When the (010) surface plane of ordered Cd$_{0.25}$Zn$_{0.75}$S (#8) (t$_{film}$ = 5.8 Å) is calculated with PET-MAD-S 1.6 (machine-learned potential), the specific surface energy is 0.48 J/m².
When the (11$\bar{2}$0) surface plane of Mo$_{3}$Ru$_{5}$ (#187) (t$_{film}$ = 4.1 Å) is calculated with PBEsol, the specific surface energy is 3.11 J/m².
When the (10-10) surface of Ca3Mg3In2Ga (P-62m) (20.6 Å film) is calculated with LDA (remark: doubtful: it includes the strain energy of another functional's geometry), the specific surface energy is 1.05 J/m².
We ran PET-OMAD-S (machine-learned potential) on the (010) surface of Cd2Hg2ZnS5 (Cm) (6.1 Å film) and found that its specific surface energy is 0.38 J/m².
When the (010) surface plane of TaNb$_{2}$W$_{2}$Mo (#65) (t$_{film}$ = 11.4 Å) is calculated with PET-OMat-S (machine-learned potential), the specific surface energy is 2.55 J/m².
When the (100) surface plane of KSnH (#40) (t$_{film}$ = 11.7 Å) is calculated with sX-LDA (remark: doubtful: it includes the strain energy of another functional's geometry), the specific surface energy is 0.45 J/m².
We ran r2SCAN on the (110) surface of TiFe2Ga (Fm-3m) (6.1 Å film) and found that its specific surface energy is 1.88 J/m².
We ran HSE06 on the (010) surface of RbNa5As2 (Immm) (8.9 Å film) and found that its specific surface energy is 0.25 J/m².
We ran HSE06 on the (110) surface of ScPt2In (P4/mmm) (7.3 Å film) (remark: doubtful: it includes the strain energy of another functional's geometry) and found that its specific surface energy is 1.00 J/m².
When the (010) surface of Fe2Co2Al7 (C2/m) (11.1 Å film) is calculated with PBEsol, the specific surface energy is 2.21 J/m².
We ran PBEsol on the (11$\bar{2}$0) surface plane of VFeSb (#194) (t$_{film}$ = 4.3 Å) (remark: doubtful) and found that its specific surface energy is 0.92 J/m².
When the (101) surface plane of CoNi$_{4}$ (#87) (t$_{film}$ = 8.8 Å) is calculated with EAM (force field), the specific surface energy is 2.73 J/m².